a-In-Si-Zn-O (In:Si:Zn = 3:1:2) containing an H_i defect / HSE06 (relaxed in HSE06) (remark: a learned potential made the glass; not checked against measurements; some of its traps are shallow in r2SCAN, and may ionise in a larger cell) / standard deviation over sites of the energy as a hydroxyl beside two trapped electrons less that as a hydride (charge -1) 0.36 eV